Simulation summary

## MnOsAl [P4/nmm], -1% uniaxial strain along [100]
DFT-r2SCAN results
lattice constant c: 9.410 Å
density: 12.06 g/cm³
mean distance to the nearest neighbour: 2.495 Å
shortest distance from Al to its first shell of neighbours: 2.487 Å
longest distance from Al to its first shell of neighbours: 2.839 Å
mean transverse strain: 0.349 %

## In3GaSbAs3 [Amm2]
DFT-PBEsol results
remark: without LO-TO splitting
highest zone-center phonon frequency: 231 cm-1

## MgZnSn [F-43m]
r2SCAN+SOC results
density of states within about 0.2 eV of the Fermi level: 0.192 states/eV per atom
mean Fermi velocity: 8.687 10⁵ m/s

## Li3Ga [Fm-3m]
DFT-r2SCAN results
lattice constant a: 6.339 Å
density: 2.361 g/cm³
mean distance to the nearest neighbour: 2.745 Å
shortest distance from Ga to its first shell of neighbours: 2.745 Å
longest distance from Ga to its first shell of neighbours: 2.745 Å

## Pd2AgSn2 [P3m1]
DFT-PBEsol results
resistivity times mean free path, ρλ (in the basal plane): 13.30 10⁻¹⁶ Ω m²
resistivity times mean free path, ρλ (along c): 22.88 10⁻¹⁶ Ω m²
Poisson's ratio (Hill average): 0.369
longitudinal speed of sound in a polycrystal: 4.103 km/s
transverse speed of sound in a polycrystal: 1.872 km/s
elastic Debye temperature: 235.2 K

## silver metaphosphate [C2/m]
DFT-r2SCAN results
formation energy: -1.46 eV/atom

## MoCu [P4/mmm]
PET-OMAD-S (machine-learned potential) results
lowest optical phonon at the zone centre (negative if imaginary): 154.2 cm⁻¹

## WMo2Co2 [I4mm]
DFT-HSE06 results
net magnetic moment: 0.51 μB/atom